{"formula": "MgVRh", "sg": "P4/nmm", "xc": "DFT (r2SCAN)", "N_3d(EF) of V in states/(eV·V atom)": 0.78, "N_4d(EF) of Rh in states/(eV·Rh atom)": 0.33}